Simulation summary

Task: estimate the optB86b-vdW result for Pt₄CuAg (space group I4̄m2, no. 119) (remark: doubtful: it includes the strain energy of another functional's geometry).
Answer: energy of mixing ΔE_mix (reference states: Pt₂Ag and Pt₂Cu, both in space group Fd3̄m) 4.426 meV per atom